First-principles data

DFT (PBEsol) predicts that TaNb2C2 [#166] (remark: without LO-TO splitting) has a top zone-centre optical mode of 652 cm^-1.